First-principles data

[r²SCAN on HSE06 geometries] bixbyite In2O3, point defect Mg_In, charge +1, spin 1, on the In site with 6 O at a mean 2.19 Å, about C1 symmetry, nucleus: O with 1 Mg at 2.06 Å and 2 In at 2.26 to 2.28 Å, 3.08 Å from the atom with the most spin (remark: a lower, rearranged state exists; in a test radical the isotropic part was over 25% off the all-electron value): isotropic ¹⁷O hyperfine constant A_iso = -40.4 MHz, anisotropic ¹⁷O hyperfine coupling constant b (A∥ = a + 2b) = -45.7 MHz
[HSE] β-Ga2O3, point defect V_Ga, charge +1, spin 1, on the Ga site with 4 O at a mean 1.84 Å, about C1 symmetry, nucleus: O with 1 O at 1.31 Å and 1 Ga at 2.17 Å, 6.56 Å from the atom with the most spin (remark: a lower, rearranged state exists; the state is in doubt): isotropic ¹⁷O hyperfine constant A_iso = -26.0 MHz, anisotropic ¹⁷O hyperfine coupling constant b (A∥ = a + 2b) = -50.2 MHz, ¹⁷O quadrupole coupling constant = 15.9 MHz, quadrupolar asymmetry parameter ηQ = 0.80, net spin within the atom's Voronoi cell = 0.581 electrons, s-orbital spin population in the atom's PAW sphere = 0.010 electrons
[r²SCAN on HSE06 geometries] cubic MgO (space group Fm-3m), point defect C_O, charge -1, spin 1/2, about D3d symmetry, nucleus: O with 6 Mg at 2.10 to 2.11 Å, 5.95 Å from the atom with the most spin, mean of 6 alike (remark: in a test radical the isotropic part was over 25% off the all-electron value): isotropic ¹⁷O hyperfine constant A_iso = -0.53 MHz, anisotropic ¹⁷O hyperfine coupling constant b (A∥ = a + 2b) = -0.21 MHz
[DD-PBE0 on HSE06 geometries] theta-Al2O3, point defect V_Al, charge 0, spin 3/2, on the Al site with 4 O at a mean 1.77 Å, about C2 symmetry, nucleus: O with 2 Al at 1.90 Å, with the most spin, mean of 2 alike (remark: the ground state is unsure): isotropic ¹⁷O hyperfine constant A_iso = -17.4 MHz, anisotropic ¹⁷O hyperfine coupling constant b (A∥ = a + 2b) = -45.1 MHz, ¹⁷O quadrupole coupling constant = -15.9 MHz, net spin within the atom's Voronoi cell = 0.923 electrons
[DD-PBE0 on HSE06 geometries] quartz (SiO2) (space group P3221), As_Si-H_i associate, charge +1, spin 1/2, about C1 symmetry, nucleus: O with 1 Si at 1.66 Å and 1 As at 1.73 Å, 1.73 Å from the atom with the most spin (remark: this charge is never the stable one): isotropic ¹⁷O hyperfine constant A_iso = -62.6 MHz, anisotropic ¹⁷O hyperfine coupling constant b (A∥ = a + 2b) = -38.6 MHz, ¹⁷O quadrupole coupling constant = -7.69 MHz, net spin within the atom's Voronoi cell = 0.205 electrons
[PBEsol on HSE06 geometries] zircon-type HfSiO4, point defect V_Si, charge 0, spin 1, about C1 symmetry, nucleus: O with 1 Si at 1.63 Å and 2 Hf at 2.15 to 2.23 Å, 3.28 Å from the atom with the most spin (remark: a lower, rearranged state exists; the state is in doubt): isotropic ¹⁷O hyperfine constant A_iso = -1.55 MHz, anisotropic ¹⁷O hyperfine coupling constant b (A∥ = a + 2b) = -1.78 MHz, net spin within the atom's Voronoi cell = 0.020 electrons
[HSE] sinoite (Si2N2O), point defect Al_Si, charge +1, spin 1, about C1 symmetry, nucleus: O with 2 Si at 1.60 to 1.64 Å, 2.65 Å from the atom with the most spin, mean of 2 alike: isotropic ¹⁷O hyperfine constant A_iso = -5.51 MHz, anisotropic ¹⁷O hyperfine coupling constant b (A∥ = a + 2b) = -2.62 MHz, ¹⁷O quadrupole coupling constant = -5.11 MHz, quadrupolar asymmetry parameter ηQ = 0.25, net spin within the atom's Voronoi cell = 0.027 electrons, s-orbital spin population in the atom's PAW sphere = 0.002 electrons
[PBEsol on HSE06 geometries] wurtzite ZnO, point defect As_O, charge +1, spin 1, about C1 symmetry, nucleus: O with 4 Zn at 1.93 to 2.00 Å, 3.26 Å from the atom with the most spin, mean of 3 alike: isotropic ¹⁷O hyperfine constant A_iso = -7.68 MHz, anisotropic ¹⁷O hyperfine coupling constant b (A∥ = a + 2b) = -4.90 MHz, ¹⁷O quadrupole coupling constant = -0.92 MHz, net spin within the atom's Voronoi cell = 0.062 electrons
[r²SCAN on HSE06 geometries] monoclinic ZrO2, point defect Ti_Zr, charge +2, spin 1, about C1 symmetry, nucleus: O with 1 Ti at 2.17 Å, 2 Zr at 2.19 to 2.20 Å and 3 O at 2.38 to 2.48 Å, 2.47 Å from the atom with the most spin (remark: a lower, rearranged state exists; in a test radical the isotropic part was over 25% off the all-electron value): isotropic ¹⁷O hyperfine constant A_iso = -42.2 MHz, anisotropic ¹⁷O hyperfine coupling constant b (A∥ = a + 2b) = -50.4 MHz
[PBEsol on HSE06 geometries] hexagonal La2O3 (space group P-3m1), interstitial H next to interstitial O, charge 0, spin 1/2, about Cs symmetry, nucleus: O with 1 H at 1.47 Å and 4 La at 2.30 to 3.02 Å, part of the defect, 2.02 Å from the atom with the most spin (remark: this charge is never the stable one): isotropic ¹⁷O hyperfine constant A_iso = -80.5 MHz, anisotropic ¹⁷O hyperfine coupling constant b (A∥ = a + 2b) = -64.4 MHz, ¹⁷O quadrupole coupling constant = -6.27 MHz, net spin within the atom's Voronoi cell = 0.396 electrons
[PBEsol on HSE06 geometries] anatase TiO2, point defect V_Ti, charge 0, spin 1, about C1 symmetry, nucleus: O with 3 Ti at 1.94 to 1.97 Å, 2.86 Å from the atom with the most spin (remark: the state is in doubt): isotropic ¹⁷O hyperfine constant A_iso = -1.56 MHz, anisotropic ¹⁷O hyperfine coupling constant b (A∥ = a + 2b) = -1.39 MHz, ¹⁷O quadrupole coupling constant = -0.76 MHz, net spin within the atom's Voronoi cell = 0.015 electrons
[HSE] monoclinic ZnGaInO4 (space group P2/m), Hf_In-V_Ga associate, Ga and Zn ordered in rows, charge -1, spin 1/2, on the In site with 6 O at a mean 2.19 Å, about C1 symmetry, nucleus: O with 2 Ga at 1.89 to 1.91 Å and 1 Zn at 2.00 Å, 2.59 Å from the atom with the most spin: isotropic ¹⁷O hyperfine constant A_iso = -7.24 MHz, anisotropic ¹⁷O hyperfine coupling constant b (A∥ = a + 2b) = -6.91 MHz, ¹⁷O quadrupole coupling constant = 4.99 MHz, quadrupolar asymmetry parameter ηQ = 0.55, net spin within the atom's Voronoi cell = 0.035 electrons, s-orbital spin population in the atom's PAW sphere = 0.001 electrons